Calculated properties

rev-vdW-DF2 predicts that O substituting for Te in free-standing monolayer GaTe (remark: not checked against measurements) has a neutral-state formation energy with gaseous O<sub>2</sub> and solid tellurium as the reference phases of -1.57 eV.

scalar-relativistic r2SCAN predicts that a two-atom system of uncharged Rb and Pb in free space (lowest-energy electronic state found) has a HOMO energy at 0.8 Å of -3.02 eV, a HOMO energy at 0.9 Å of -2.98 eV, a HOMO energy at 1 Å of -3.03 eV, a HOMO energy at 1.1 Å of -3.07 eV, a HOMO energy at 1.2 Å of -3.06 eV and a HOMO energy at 1.3 Å of -3.02 eV.

LAK on r2SCAN geometries predicts that a Zn atom (bonded to 4 O at 1.93 to 2.17 Å) in amorphous Ga-Zn oxide (Ga:Zn = 1:2) (defect-free, quenched sample 1) (remark: such values missed their lab check; a learned potential made the glass) has a ⁶⁷Zn C_Q of 36.3 MHz.

r2SCAN+rVV10 predicts that an isolated W adatom on Mo(110) whose top layer contains Co at a fraction of 1/4 (remark: not checked against measurements; the added element's arrangement is assumed) has a surface migration energy by the hopping mechanism, easiest direction of 1.036 eV and an energy barrier for the exchange mechanism with a surface atom of 1.351 eV.

DFT (r2SCAN) predicts that a-InGaZnO<sub>4</sub> with interstitial O (site relaxing to a peroxide at q = 0, with O–Ga = 1.84 Å and O–In = 2.18 Å on one O, O–Zn = 1.98 and 2.02 Å on the other) (remark: a learned potential made the glass; not checked against measurements, and a related check on crystals missed; one site in one model) has a (0/2-) level relative to the valence band maximum of 0.67 eV.

DD-RSH-CAM predicts that Au<sub>W</sub> in tungstenite (tungsten(IV) sulfide) in P6<sub>3</sub>/mmc has a r<sub>min</sub>(Au–S), charge state q = -2 of 2.36 Å and an Au displacement from the ideal lattice site, charge state -2 of 0.48 Å.

HSE06 ΔSCF on r2SCAN geometries gives a Ga atom (with a share of the trapped electrons; neighbours O at 1.90, 1.93, 2.05 and 2.19 Å; nearest metal Ga at 2.36 Å; 1.92 Å from the defect) at an O vacancy holding one H (charge -1; as H on metal; the missing O was bonded to 3 Ga; nearest metals Ga at 1.7 Å, Ga at 1.9 Å, Ga at 2.2 Å, Ga at 2.7 Å and Ga at 3.2 Å) in a-Ga<sub>2</sub>O<sub>3</sub> (remark: not checked against measurements; a learned potential made the glass; metals trap two of the electrons, and in HSE06 such forms are almost never as stable as charge +1; without the cell's charged background, about 0.2 eV higher per unit of positive charge) a Ga 2p binding energy relative to the average for gallium in the defect-free film of -0.80 eV.

rev-vdW-DF2 gives an ordered monolayer of the thiol C11H24S (R-SH → RS* + ½ H2, R = undecyl) on clean Ag(111) single-crystal surface (coverage 5.56 molecules nm⁻², 2 per surface cell) (remark: this kind of calculation missed its lab check; without the metal adatoms that real thiolates bind; such tilts were far too large) an average tail tilt angle from the surface normal of 16 deg.

optB88-vdW//rev-vdW-DF2 predicts that the reaction Ir(acac)* + H* → Ir* + Hacac* on Si-terminated IrSi(011) (axes b < a < c) (Hacac: acetylacetone (enol), acac: acetylacetonate) (remark: the same calculation in rev-vdW-DF2 missed its lab check) has an activation energy relative to the separately adsorbed reactants of 1.52 eV.

rev-vdW-DF2 predicts that one hafnium atom on an unsupported 1H-phase TaS<sub>2</sub> monolayer with one sulfur vacancy on the upper side (initial adsorption site, atom arriving from below) has a Bader charge on the Hf atom of 1.61 e, a site-projected moment of Hf (Hirshfeld scheme) of 0.00 μB, a N↑ − N↓ of 0 μB, a shortest Hf-S distance of 2.31 Å and a shortest Hf-Ta distance of 3.10 Å.

transition-state theory on optB88-vdW//r2SCAN+rVV10 gives the reaction [C2H2N3]* + Mo(CO)6 → [C2H2N3]Mo(CO)5* + CO at a full inhibitor layer of 1,2,4-triazole (bound by triazole + OH* → C2H2N3* + H2O; 3.4 per nm²), less one molecule per cell, on amorphous SiO<sub>2</sub> surface bearing 4.1 OH groups per nm² (A = 1.45 nm², P = 10 Pa) (remark: not checked against measurements; from a constrained structure, not a true saddle; one patch of a glass that a learned potential made; the slab has a lower form; with estimated vibrations) an Arrhenius activation energy of the surface reaction starting from the adsorbed state at 250 °C of 1.40 eV, a base-10 logarithm of the unimolecular rate constant from the adsorbed state in s⁻¹ at 250 °C of -1.3, a lg(k<sub>rev</sub>/s⁻¹), T = 250 °C of 3.5 and a log10 of the probability of reaction per gas-surface collision at 250 °C of -10.6.

transition-state theory on rev-vdW-DF2//r2SCAN+rVV10 gives the reaction O-H* + Mo(NtBu)2(NMe2)2 → O-Mo(NtBu)2(NMe2)* + HNMe2 (Mo(NtBu)2(NMe2)2 = bis(tert-butylimido)bis(dimethylamido)molybdenum) at a full inhibitor layer of (dimethylamino)trimethylsilane (bound by SiMe3(NMe2) + H* → SiC3H9* + C2H7N; 2.7 per nm²) on amorphous Al<sub>2</sub>O<sub>3</sub> surface bearing 7.2 OH groups per nm² (A = 1.11 nm², P = 10 Pa) (remark: not checked against measurements; crowded by its periodic images; one patch of a glass that a learned potential made; the slab has a lower form; with estimated vibrations) a base-10 logarithm of the unimolecular rate constant from the adsorbed state in s⁻¹ at 250 °C of -18.3.

harmonic transition-state theory on rev-vdW-DF2 predicts that the reaction WH2(cyclo[CCHCHCHCH])(Cp)* → WH2(Cp)* + cyclo[CCHCHCHCH]* on W(110) (remark: this method missed its lab check on barriers) has a log10 of the forward rate coefficient in s⁻¹ at 200 °C of 1.9, a log10 of the forward rate coefficient in s⁻¹ at 300 °C of 3.9, a log10 of the forward rate coefficient in s⁻¹ at 400 °C of 5.4 and a log10(k<sub>rev</sub>/s⁻¹) at 300 °C, per site at unit coverages of 5.3.

rev-vdW-DF2 gives the reaction Co(Cp)* → Co* + (Cp)* on Co/Si-terminated CoSi2(110) (remark: this method missed its lab check) an activation barrier relative to the adsorbed reactant of 0.39 eV.

PBEsol on HSE06 geometries predicts that Au on Si's site next to interstitial F in diamond cubic Si in Fd-3m (charge 0, spin 1, about Cs symmetry, nucleus: Si with 4 Si at 2.34 to 2.36 Å, 3.73 Å from the atom with the most spin, mean of 2 alike) (remark: the ground state is unsure) has a N↑ − N↓ in the atom's Voronoi cell of 0.040 electrons.

RPBE//PBE0-D3(BJ) predicts that the gas-phase reaction Pt(MeCp)(CH3)3 → Pt(CH3)2 + cyclo[C(CH3)CHCH(CH3)CHCH] (remark: the same calculation in ωB97M-V missed its lab check on main-group barriers) has an activation enthalpy of an individual reaction step at 298 K of 175.0 kJ/mol.

RPBE predicts that N solute at the Σ5(210)[001] STGB in fcc Cu (0.86 nm² per solute atom) (remark: only its sign in r2SCAN was checked against measurements) has a Rice-Wang strengthening energy per solute atom (positive = strengthening, negative = embrittling), solute in its most stable site on either fracture surface of -0.44 eV.

HISS gives the (O<sub>P</sub> + Zn<sub>Ga</sub>) complex in zinc-blende gallium monophosphide (net magnetization 0 μB (q = 0), 1 μB (q = -1)) (remark: one charge is never the lowest (negative U); one vibration describes it poorly; from an extrapolated curve; such values missed their lab check) a Huang–Rhys factor on the q = -1 potential energy surface, starting from the q = 0 structure of 13.

DFT (r2SCAN) gives one B atom captured by the Ni monovacancy in trinickel silicide in Pm-3m (B adjacent to 8 Ni and 4 Si) (remark: rough, from a coarse k-mesh) an Ω<sub>rel</sub> of -3.3 Å³.

scalar-relativistic MP2 predicts that a two-atom system of uncharged Al and Hg in free space (zero of energy at infinitely separated atoms, lowest electronic state obtained) (remark: not checked against measurements) has an E<sub>int</sub> at R = 2 Å of 1.925 eV, an E<sub>int</sub> at R = 2.2 Å of 0.651 eV, an E<sub>int</sub> at R = 2.4 Å of 0.063 eV and an E<sub>int</sub> at R = 2.6 Å of -0.199 eV.

rev-vdW-DF2 gives subsurface interstitial F under the Al-terminated γ-TiAl(110) surface (indices of the four-atom cell, 1.5 F atoms/nm², most stable site 2.15 to 5 Å deep) (remark: this method missed its lab check on pure metals) a formation energy of absorbed fluorine from HF(g) with ½ H<sub>2</sub>(g) as byproduct (negative means exothermic) of 0.86 eV and an energy relative to adsorbed F of 2.43 eV.

r2SCAN+rVV10 predicts that the reaction Si-Si + H2O → Si-OH + H-Si of one molecule with one Si-Si bond in Si<sub>40</sub>O<sub>70</sub> model of amorphous SiOₓ with x = 1.75 (at one 2.32 Å bond picked for a low transition state and as typical, with the attacked Si bonded to 3 O and 1 Si, and the leaving Si to 3 O and 1 Si at angles of 103°, 111° and 119° to the bond, with the molecule beside it, before it reacts) (remark: the glass is a bond-switching model) has a QTAIM charge of the attacked Si center of 2.66 e, a leaving Si Bader charge of 2.27 e, a Bader charge of the oxygen from the molecule of -1.26 e and a QTAIM charge of the transferred H atom of 0.64 e.

hybrid DFT (HSE06) predicts that Ga on In's site next to a vacancy of In in bixbyite In2O3 in Ia-3 (charge 0, spin 1/2, on the In site with 6 O at a mean 2.19 Å and the In site with 6 O at a mean 2.19 Å, about C1 symmetry, nucleus: In with 6 O at 2.10 to 2.47 Å, 3.33 Å from the atom with the most spin) (remark: the isotropic part lacks core polarization) has a Fermi contact hyperfine parameter a of ¹¹⁵In of -30.5 MHz and a ¹¹⁵In anisotropic HF coupling A<sub>aniso</sub> (A∥ = A<sub>iso</sub> + 2A_aniso) of 0.69 MHz.

r2SCAN+rVV10 predicts that one Cl2 molecule in Si<sub>4</sub>O<sub>5</sub>N<sub>2</sub> (amorphous) (transition state at the bottleneck of one cell, in a ring of 6 Si, 1 N and 5 O atoms, centered 1.95 Å from the nearest atom of the unperturbed glass, shortest contact Cl–O 2.65 Å) (remark: a learned potential made the glass; for the intact gas, which may also react with the glass) has a QTAIM charge of the molecule of -0.01 e, an intramolecular bond length of 2.003 Å, a Δr<sub>max</sub> of the host atoms of 0.60 Å and a glass deformation energy E<sub>def</sub> of 1.17 eV.